Simulation summary

| crystal | space group | functional | ΔE$_{f}$ [eV atom⁻¹] |
|---|---|---|---|
| orthorhombic Au$_{4}$In$_{4}$SnSb$_{3}$ | #38 | GGA-PBEsol | -0.13 |